Computed values

Within PBEsol, BiAg2AsO6 [C2, no. 5] (uniaxial [100] strain of -1.2%) (remark: without LO-TO splitting) is found to have a highest optical phonon frequency at Γ of 608 cm-1.
AlCoRhNi [Pmmm] was studied in LDA, where its magnetic moment per atom equals 0.37 μB per atom.
Ga2NAs [R3m, no. 160] (under 6 GPa) was studied in mBEEF, where its D(E) averaged from about 0.2 eV below to about 0.2 eV above EF equals 0.106 states/eV per atom.
Within r²SCAN, Ba2CN2BrCl [Cm, no. 8] is found to have a ρ of 3.933 g/cm^3, an average nearest-neighbor distance of 2.247 Å, an a-axis length of 10.21 Å, a cell length b of 4.633 Å, a lattice parameter c of 7.730 Å and a lattice angle β of the conventional cell of 96.63 degrees.
Within r²SCAN+D3(BJ)+SOC, Ru3Sb [P63/mmc] is found to have a D(E) averaged from about 0.2 eV below to about 0.2 eV above EF of 1.490 states/eV per atom.
ordered InSb0.75P0.25 [P-43m, no. 215] was studied in r²SCAN, where its formation energy per atom equals -0.24 eV per atom.
Within PBEsol, antiperovskite AlGd3C (ε_biax = -1.2% in the (001) plane) is found to have a D(E) averaged from about 0.2 eV below to about 0.2 eV above EF of 0.545 states/eV per atom, a spin polarization ratio near the Fermi energy of -16.03 %, a maximum site-projected spin moment of 6.931 μ_B, a total energy per atom referenced to zero strain of 3.676 meV atom⁻¹ and a mean biaxial stress (tension positive) of -2.150 GPa.
the Mo-V compound Mo3V [Cmcm, no. 63] was studied in PBEsol, where its D(E) averaged from about 0.2 eV below to about 0.2 eV above EF equals 0.558 states/eV per atom, its G_VRH equals 111.8 GPa, its E_Hill equals 293.5 GPa, its isotropic Poisson ratio (VRH) equals 0.312, its polycrystalline longitudinal elastic wave velocity vl equals 6.547 km/s and its polycrystalline shear wave velocity equals 3.421 km/s.
Ge5Si3 [Cm] (+2% biaxial strain in the (010) plane, other dimensions held) was studied in Tersoff (force field) (remark: without LO-TO splitting), where its highest optical phonon frequency at Γ equals 421 cm-1.
Within r²SCAN, ScRh2NiB (scandium rhodium nickel boride) [P4/mmm, no. 123] (ε_biax = +3% in the (110) plane) is found to have a lowest optical-branch frequency at the BZ center (negative for an imaginary mode) of 84.54 cm-1.
CuGaCl4 (copper gallium chloride) [I-4, no. 82] (+2% biaxial strain parallel to (001), zero out-of-plane strain) was studied in PBEsol, where its lowest optical-branch frequency at the BZ center (negative for an imaginary mode) equals 48.98 cm-1, its mean high-frequency relative permittivity equals 3.302, its orientationally averaged refractive index in the long-wavelength limit equals 1.817 and its double refraction (ne − no) equals 0.081.
Within PET-OMAD-S (machine-learned potential), InAlAsBi [Pmmn, no. 59] (remark: doubtful: the cells may differ in a second way, such as a distortion that only some of them made, so their differences needn't come from the stated change) is found to have a formation energy per atom of -0.02 eV per atom.
Within PET-OMAD-S (machine-learned potential), CaYAsS [R3m] is found to have a c44 of 51.09 GPa, an isotropic Poisson ratio (VRH) of 0.232, a polycrystalline longitudinal elastic wave velocity vl of 5.404 km/s, a polycrystalline shear wave velocity of 3.192 km/s and a Debye temperature derived from elastic moduli of 368.4 K.
Ba3PtO4 [I4/mmm] (+0.5% biaxial strain in the (001) plane) was studied in BEEF-vdW, where its total energy per atom referenced to zero strain equals 0.676 meV atom⁻¹ and its mean biaxial stress (tension positive) equals 1.336 GPa.
ScGaZnO4 (scandium gallium zinc oxide) [R3m, no. 160] (ε_biax = -0.75% in the (0001) plane) was studied in PBEsol, where its lowest optical-branch frequency at the BZ center (negative for an imaginary mode) equals 99.48 cm-1, its mean high-frequency relative permittivity equals 4.442, its orientationally averaged refractive index in the long-wavelength limit equals 2.107 and its double refraction (ne − no) equals -0.019.
Sn2Pb3Si3 (tin lead silicide) [Cmm2, no. 35] (ε_biax = +1% in the (001) plane) was studied in PET-MAD-S 1.6 (machine-learned potential), where its lowest optical-branch frequency at the BZ center (negative for an imaginary mode) equals 25.51 cm-1.
Within AM05, Mg3Cd3HfO8 (magnesium cadmium hafnium oxide) [C2/m, no. 12] is found to have an average electron effective mass of 0.24 m_e.
Within SG4, Ta4CoSi (tantalum cobalt silicide) [I422, no. 97] (uniaxial [110] strain of -0.8%) is found to have a V/N of 15.5 A^3/atom.
Al4InAs4Sb [R3m, no. 160] was studied in PET-MAD-S 1.6+D3(BJ) (machine-learned potential), where its formation energy per atom equals -0.44 eV per atom.
Within MACE-MPA-0 (machine-learned potential), the Sc-Ti-Fe compound ScTiFe4 [F-43m, no. 216] is found to have a formation energy per atom of -0.29 eV per atom.
BaAu2SiTe3Se [Cm] (on the lattice of BaAg2SiTe3Se) was studied in HSE06 (remark: doubtful), where its calculated lowest direct band-gap energy E_dir equals 1.128 eV.
LiMn2GaO4 (lithium manganese gallium oxide) [I-42m, no. 121] was studied in HSE06 (remark: not the ground state), where its maximum site-projected spin moment equals 4.266 μ_B.
Within PBEsol, W2SiP [P4mm, no. 99] is found to have a lowest optical-branch frequency at the BZ center (negative for an imaginary mode) of 154.7 cm-1, a basal-plane ρe-ph at 300 K of 12.76 uOhm cm, a phonon contribution to the c-axis resistivity at 300 K of 10.62 uOhm cm, an e-ph coupling constant of 0.281 and a mean free path le of conduction electrons at 300 K of 11.63 nm.
the La-Sc compound La4Sc [I4/m, no. 87] was studied in r²SCAN (remark: doubtful), where its room-temperature resistivity equals 181.6 uOhm cm.